Computed values

Crystal & Symmetry & Case & Theory & Remark & Defect formation energy [eV] \\
\hline
CrSeBr & P3m1 & neutral Se vacancy, 27-atom cell, from the pure elements & r2SCAN+rVV10 & - & 2.91 \\
Mn4VZr & F-43m & v_Mn^× center, 24-atom cell, μ_i = μ_i(pure element) & r²SCAN & doubtful & 1.96 \\
SnCs2Cl4Br2 & I4/mmm & Cl_i^× center, 36-atom cell, μ_i = μ_i(pure element) & PET-OMat-S (machine-learned potential) & - & 0.85 \\
Mn & P6_3/mmc & V_Mn^× center (site 2 of 2), 36-atom cell, μ_i = μ_i(pure element) & r²SCAN & - & 2.65 \\
VInCaF6 & P312 & Cu_i^× center, 27-atom cell, μ_i = μ_i(pure element) & r²SCAN & doubtful: it includes the strain energy of another functional's geometry & 1.97 \\
ZrMg2O4 & C2/m & V_Zr^× center, 42-atom cell, μ_i = μ_i(pure element) & MACE-MPA-0 (machine-learned potential) & - & 14.41 \\
Ti3GeN2 & P6_3/mmc & V_Ge^× center, 48-atom cell, μ_i = μ_i(pure element) & GGA-PBEsol & - & 2.14 \\
Hf6C5 & R-3m & neutral Hf interstitial, 33-atom cell, C-rich & HSE & doubtful: it includes the strain energy of another functional's geometry & 5.22 \\
CoIrFe4Si2 & P-4m2 & Co_Ir^× center, 32-atom cell, μ_i = μ_i(pure element) & GGA-PBEsol & - & -0.13 \\
ordered Mg0.4Zn0.6S0.8Se0.2 & Cm & V_Mg^× center (next to 3 S and 1 Se), 30-atom cell, μ_i = μ_i(pure element) & optB88-vdW & doubtful: it includes the strain energy of another functional's geometry & 5.50 \\
Au2Ca2Ba & Cmc2_1 & Ca_Ba^× center, 30-atom cell, μ_i = μ_i(pure element) & BEEF-vdW & doubtful: it includes the strain energy of another functional's geometry & 0.13 \\
MoI3 & Pmmn & neutral Mo-on-I antisite (site 2 of 4), 32-atom cell, Mo-rich & r²SCAN & doubtful: it includes the strain energy of another functional's geometry & 3.60 \\
Hf4SnC2Bi & P-6m2 & O_i^× center, 32-atom cell, μ_i = μ_i(pure element) & HSE & doubtful: it includes the strain energy of another functional's geometry & -2.08 \\
Y3NiIn3Si2 & P31m & neutral Si interstitial, 27-atom cell, from the pure elements & HSE & doubtful: it includes the strain energy of another functional's geometry & 2.56 \\
Pt3ZrMg2 & P-3m1 & V_Mg^× center (site 1 of 3), 36-atom cell, μ_i = μ_i(pure element) & OFR2 & doubtful: it includes the strain energy of another functional's geometry & 2.88 \\
YLuSc2O6 & R3 & neutral Y vacancy, 40-atom cell, from the pure elements & GGA-PBEsol & - & 13.21 \\
ordered Ta0.125Nb0.875As0.375P0.625 & C2 & V_As^× center (next to 6 Nb), 32-atom cell, μ_i = μ_i(pure element) & optB88-vdW & doubtful: it includes the strain energy of another functional's geometry & 3.51 \\
AlGaInAs3 & C2 & In_Ga^× center (site 1 of 2), 36-atom cell, μ_i = μ_i(pure element) & GGA-PBEsol & - & 0.29 \\
IrCs2FCl5 & I4mm & V_Cl^× center (site 1 of 2), 36-atom cell, μ_i = μ_i(pure element) & GGA-PBEsol & - & 2.24 \\
NpB2 & P6/mmm & neutral H interstitial, 24-atom cell, B-rich & MACE-MPA-0 (machine-learned potential) & doubtful & 0.28 \\
Al3AuNi4 & P4/mmm & V_Au^× center, 32-atom cell, μ_i = μ_i(pure element) & rMS-RPBEl & doubtful: it includes the strain energy of another functional's geometry & 1.98 \\
ordered MoS0.5SeTe0.5 & P3m1 & V_Mo^× center (next to 3 S and 3 Se), 24-atom cell, μ_i = μ_i(pure element) & r2SCAN+rVV10 & - & 5.91 \\
CoNi6Ge4 & P3m1 & neutral Ge interstitial, 33-atom cell, from the pure elements & GGA-PBEsol & - & 0.19 \\
ordered WSe0.5Te1.5 & P-6m2 & Se_Te^× center (site 2 of 3), 48-atom cell, μ_i = μ_i(pure element) & rev-vdW-DF2 & doubtful: it includes the strain energy of another functional's geometry & -0.87 \\
LiBeAs & P63mc & neutral Be vacancy, 72-atom cell, from the pure elements & GGA-PBEsol & - & 1.06 \\
SnPb3SeTe3 & Pmm2 & Te_i^× center, 32-atom cell, μ_i = μ_i(pure element) & MACE-MPA-0 (machine-learned potential) & - & 1.04 \\
PdPtRuTa & Pmmm & O_i^× center, 32-atom cell, μ_i = μ_i(pure element) & r²SCAN & - & 0.24 \\
PdRb2P2 & Cmcm & P_i^× center, 30-atom cell, μ_i = μ_i(pure element) & WC & doubtful: it includes the strain energy of another functional's geometry & 0.34 \\
Hf5TaRu6 & Immm & neutral Hf vacancy (site 3 of 3), 24-atom cell, from the pure elements & GGA-PBEsol & - & 3.46 \\
CrLiRbO4 & P31c & V_Rb^× center, 42-atom cell, μ_i = μ_i(pure element) & r²SCAN & - & 5.96 \\
ZnTe2V2O10 & P-1 & v_Te^× center, 30-atom cell, μ_i = μ_i(pure element) & revTPSS & doubtful: it includes the strain energy of another functional's geometry & 5.85 \\
Ni5Sn & R32 & neutral Ni vacancy (next to 9 Ni and 3 Sn), 24-atom cell, Ni-rich & MACE-MPA-0 (machine-learned potential) & - & 0.65 \\